Computed values

zinc-blende AlP in F-43m, Ba on Al's site / DD-RSH-CAM / minimum Ba–P interatomic distance in charge state -1 2.83 angstrom / Δr(Ba) from the lattice site, q = -1 0.67 angstrom